{"formula": "polar orthorhombic (Pca21) Hf0.5Zr0.5O2 with Y on 6.25% of the cation sites, Ti on 3.12% of the cation sites and compensating vacancies on 1.56% of the O sites", "case": "stress-free, one quasi-random Zr15Hf14Y2TiO63 cell, single domain, axis 1 the long one and 3 along the polarization as counted from fluorite", "xc": "LDA", "remark": "not checked against measurements", "d33 [pm/V]": -2.5, "d31 [pm/V]": -0.3, "d32 [pm/V]": -2.3, "d15 [pm/V]": -0.7, "d24 [pm/V]": 10.0, "effective piezoelectric coefficient d33,f of a clamped film along c [pm/V]": -3.41}
{"formula": "clean Si0.75Ge0.25(001)-(2×1) at the in-plane lattice constant of Si (−1.0% strain)", "case": "reaction GeH4(g) → GeH3* + H* (dissociative adsorption) at the two atoms of one dimer (bare Ge and bare Ge), 2.36 nm² supercell", "xc": "transition-state theory on rev-vdW-DF2//r2SCAN+rVV10", "remark": "r2SCAN+rVV10 missed its lab check on barriers; one random arrangement of the alloy", "lg(r/s⁻¹) per free surface site, gas → TS, 1 Torr, 400 °C": 0.1, "lg(r/s⁻¹) per free surface site, gas → TS, 1 Torr, 600 °C": 0.9, "lg(r/s⁻¹) per free surface site, gas → TS, 1 Torr, 800 °C": 1.4, "lg(r/s⁻¹) per free surface site, gas → TS, 1 Torr, 1000 °C": 1.8, "log10[k(400 °C)/s⁻¹], starting from the adsorbed state": 7.3, "log10[k(600 °C)/s⁻¹], starting from the adsorbed state": 8.5}
{"formula": "gaseous CH3CHF", "case": "name: 1-fluoroethyl radical", "xc": "ωB97M-V//ωB97X-D3(BJ)", "C 2p contribution to the orbital occupied by the extra electron at the optimized anion geometry [%]": 67, "C 2s contribution to the orbital occupied by the extra electron at the optimized anion geometry [%]": 13, "H 1s contribution to the orbital occupied by the extra electron at the optimized anion geometry [%]": 8, "F 2p contribution to the orbital occupied by the extra electron at the optimized anion geometry [%]": 8, "proportion of the additional electron's orbital in the relaxed negative ion not described by the free atoms' occupied shells [%]": 5, "root-mean-square radius of the excess electron's orbital at the optimized anion geometry [angstrom]": 1.5}
{"formula": "amorphous In-Ga-Zn oxide (In:Ga:Zn = 2:1:3)", "case": "O atom (bonded to 1 In and 3 Zn; 2.52 Å from the defect) at interstitial H (charge -1; as H on metal; nearest metals Zn at 1.6 Å, Zn at 1.7 Å, In at 2.9 Å, In at 3.1 Å and Zn at 3.3 Å)", "xc": "r²SCAN", "remark": "not checked against measurements; a learned potential made the glass; usually not the lowest form at this charge; without the cell's charged background, about 0.2 eV higher per unit of positive charge; with the core hole its sign may differ", "initial-state O 1s binding energy relative to the average for oxygen in the defect-free film [eV]": -0.39, "initial-state contribution to the O 1s binding energy shift, referenced to the same atom with no defect present [eV]": -0.23}
{"formula": "an isolated pair of neutral Na and Al atoms", "case": "lowest electronic state found, classical scattering by the repulsive part of the potential, by centre-of-mass energy", "xc": "scalar-relativistic r2SCAN", "remark": "not checked against measurements", "diffusion cross section at 100 eV [Å²]": 2.31, "diffusion cross section at 300 eV [Å²]": 1.31, "diffusion cross section at 1000 eV [Å²]": 0.529, "diffusion cross section at 3000 eV [Å²]": 0.210}
{"formula": "near-interfacial H_i defect in an a-HfO2/a-In3GaZn2O8 stack", "case": "3.0 Å inside a-In3GaZn2O8 from interface 1, coordinated by 1 O (q = +1) or by 1 Hf and 1 Zn (q = -1)", "xc": "r²SCAN", "remark": "one site in one model; one charge is only metastable; the same calculation in HSE06 missed its lab check", "Fermi level above the amorphous In3GaZn2O8 VBM at which charge states +1 and 0 have equal formation energy [eV]": 4.18}
{"formula": "gas-phase reaction [W(OH)5]2 → 2 W(OH)5", "xc": "ωB97M-V//PBE0-D3(BJ)", "remark": "not checked against measurements; a ground state's spin is unsure", "Δ_dissH(298 K) [kJ/mol]": 110.6, "free energy change ΔG for the reaction at 298 K, 1 bar [kJ/mol]": 47, "free energy change ΔG for the reaction at 500 K, 1 bar [kJ/mol]": 2, "free energy change ΔG for the reaction at 700 K, 1 bar [kJ/mol]": -41}
{"formula": "hydroxylated monoclinic ZrO2(-111), with 4.5 bridging OH per nm²", "case": "C atom (in C9H17N2Zr; bonded to 3 H and N; one of 4 alike) of the adsorbed product of the step O-H* + ZrCp(NMe2)3 → O-Zr(C5H5)(NMe2)2* + HNMe2, coverage 0.75 per nm²", "xc": "r2SCAN on r2SCAN+rVV10 geometries", "remark": "the product may have lower forms", "C Bader charge (ground state) [e]": 0.37, "Bader charge on core-ionised C, counting the hole's positive charge [e]": -0.76, "increase in the adsorbate's Bader electron population with the core hole (an overestimate of the charge transfer)": 0.16, "CLS_max − CLS_min for C 1s over like atoms (initial state) [eV]": 0.25}
{"formula": "bare NiO(100)", "case": "ligand transfer O* + SOCl2 → O-SOCl* + Cl*, which hands Cl to a top Ni atom (originally bonded to 5 O), 1.38 nm² cell", "xc": "HSE06-D3(BJ)//r2SCAN+rVV10", "remark": "not checked against measurements", "reaction energy relative to the separated reactants [eV]": -1.34}
{"formula": "anatase polymorph of TiO2", "case": "I41/amd phase, (001) film under 50% of the coherent epitaxial strain for SrVO3", "xc": "GGA-PBEsol", "remark": "not checked against measurements", "deformation energy vs. the unstressed lattice [meV per formula unit]": 1.7, "mean in-plane stress σ∥ (tension positive) [GPa]": 1.5, "biaxial misfit strain (+ tensile, − compressive) [%]": 0.54}
{"formula": "bare Mo(110)", "case": "reaction nPrCOOH → C4H7O* + O* + H* (in which further bonds part too; nPrCOOH = butanoic acid), 1.12 nm² cell, gas at 10 Pa", "xc": "transition-state theory on optB88-vdW//r2SCAN+rVV10", "remark": "r2SCAN+rVV10 missed its lab check on sticking probabilities; other bonds change too", "log kb (base 10, backward reaction, s⁻¹) at 250 °C": -15.5}
{"formula": "gaseous TiCpH", "case": "name: (cyclopentadienyl)hydridotitanium", "xc": "binary-encounter-Bethe (BEB) theory on Hartree-Fock orbitals with an ωB97M-V threshold", "remark": "not checked against measurements; Hartree-Fock's electronic state may differ from DFT's", "peak electron-impact TICS [Å²]": 14.9, "electron kinetic energy at the ionisation cross-section peak (E_peak) [eV]": 72}
{"formula": "ZrCuSn", "sg": "#62", "case": "r2SCAN-relaxed structure, b < a < c", "xc": "HSE06 + Boltzmann transport with a constant relaxation time", "remark": "the same calculation in r2SCAN missed its lab check on Hall coefficients for a constant mean free path; so anisotropic that a polycrystal's value can lie far from the mean", "low-field Hall coefficient R0 for H ∥ a at T = 295 K [×10⁻¹⁰ m³/C]": 17.9, "295 K ordinary Hall coeff. (low field, B along b, − for electrons, + for holes) [×10⁻¹⁰ m³/C]": 4.21, "low-field ordinary Hall coefficient RH at 295 K for B ∥ c [×10⁻¹⁰ m³/C]": -0.559, "direction-averaged ordinary low-field Hall coefficient RH at 295 K (negative for electrons) [×10⁻¹⁰ m³/C]": 7.20}
{"formula": "a rearranged form of amorphous InGaZnO4 with OH, after adsorbing 6.9 HF per nm²", "case": "1.16 nm² cell", "xc": "r2SCAN+rVV10", "remark": "a rebuilt layer, which a real surface needn't reach; one patch of a glass that a learned potential made", "mean Bader charge before the modification, lifted surface O bonded to 1 H of the added atoms [e]": -1.24, "final mean Bader charge on lifted surface O with 1 bonds to added H [e]": -1.23}
{"formula": "rutile TiO2 with 2 Al for Ti and 1 O vacancy in 8 formula units", "case": "lowest arrangement found, (101) film clamped to the lattice of IrO2, space group P1", "xc": "r2SCAN+rVV10", "remark": "not checked against measurements", "deformation energy vs. the unstressed lattice [meV per formula unit]": 3.5, "mean in-plane stress σ∥ (tension positive) [GPa]": 0.3, "in-plane epitaxial strain applied through basal lattice constant a (positive for tension) [%]": -1.32, "in-plane film strain due to the mismatch in c (positive if tensile) [%]": 7.01}
{"formula": "the gas-phase dissociation SeBr⁺ → Se + Br⁺", "xc": "ωB97M-V//ωB97X-D3(BJ)", "remark": "not checked against measurements", "dissociation energy D_0 [eV]": 4.81}